Computed values

Formula & Symmetry & Case & Method & Result & experimental value \\
\hline
CsGaAs4 & Pnma & - & r²SCAN+rVV10 & shear modulus 24 GPa; Young's modulus 58 GPa & - \\
Hf5Nb4C6 & C2/m & point defect V_C×, C-rich chemical potentials & r2SCAN meta-GGA & formation energy 2.61 eV & - \\
Tl2ZrO3 & Pnma & - & r2SCAN meta-GGA & density 6.85 g/cm³; energy above competing phases 52 meV/atom; cohesive energy 5.20 eV/atom & - \\
ReIr2 & Cmcm & - & r2SCAN meta-GGA & density 22.16 g/cm³; energy above competing phases -23 meV/atom; cohesive energy 7.51 eV/atom; states at Fermi level 0.51 per eV per atom & - \\
SiB12C2 & Cm & - & r2SCAN meta-GGA & theoretical least direct gap 1.31 eV & - \\
Ba2Lu2Se5 & Cmc21 & (010) facet & r2SCAN meta-GGA & ionization potential 5.33 eV & - \\
ordered TiGe0.5Si1.5 & Pmma & - & r²SCAN, at 300 K with vibrations & volume at 300 K with vibrations by r2SCAN 14.83 Å³ per atom & - \\
BaTeCl & Cmce & - & r²SCAN+rVV10 & bulk modulus 34 GPa & - \\
Nb3AsS3 & P63/m & - & r²SCAN+rVV10 & net magnetic moment 0.00 μB per atom & - \\
BaMgSe2 & Pnma & - & HSE06 hybrid DFT & theoretical band gap 2.99 eV & - \\
BiSc6Se4 & Cmcm & - & HSE06 hybrid DFT & theoretical band gap 0.00 eV & - \\
Ag2BiBr2F3 & P-1 & - & HSE06 hybrid DFT & formation energy -1.45 eV per atom & - \\
HfP2S6 & R3 & - & r2SCAN meta-GGA & net magnetic moment 0.00 μB per atom & - \\
Cu4Al3Te7 & C2 & (112) facet & RPBE & adsorption energy of H by RPBE -0.06 eV; adsorption energy of CO by RPBE -0.38 eV; adsorption energy of H less that of CO by RPBE 0.33 eV & - \\
Sr2SbAs3O12 & C2/m & - & HSE06 hybrid DFT & density 5.10 g/cm³; energy above competing phases 9 meV/atom & - \\
Sc3TiRh4BiTe3 & P-43m & interstitial H & the study of a defect (r²SCAN+rVV10, against HSE06's band edges) & defect's formation energy in mid-gap, under the growth that favours it 1.80 eV & - \\
Sn2GeS3 & Pnma & - & r²SCAN+rVV10 & theoretical band gap 1.02 eV & - \\
Fe3Co4Si & Im-3m & - & r2SCAN meta-GGA & formation energy -0.29 eV per atom & - \\
Ba3Nb8HO13 & Cmmm & - & r2SCAN meta-GGA & net magnetic moment 0.00 μB per atom & - \\
LiBa3TeF5 & P4/nmm & - & G0W0 from r²SCAN & theoretical band gap by G0W0 4.61 eV & - \\
Hf3NiAl8 & C2/m & slab: large & r2SCAN meta-GGA & adsorption energy of H by r2SCAN -0.72 eV; adsorption energy of N by r2SCAN -2.01 eV; adsorption energy of H less that of N by r2SCAN 1.28 eV & - \\
B-type Sc2O3 & - & - & HSE06 hybrid DFT & formation energy -3.66 eV per atom & Sc2O3 (cubic, Ia-3): formation enthalpy = -1908 kJ/mol, or -3.955 eV/atom (298 K) \\
Ca3PbTi4O12 & R-3 & - & r2SCAN meta-GGA & formation energy -3.18 eV per atom & - \\
TiTe2 & R-3m & - & r²SCAN+rVV10 & barrier to sliding 3.33 meV/Å²; barrier to sliding, at the harder gap if there are two 3.33 meV/Å² & - \\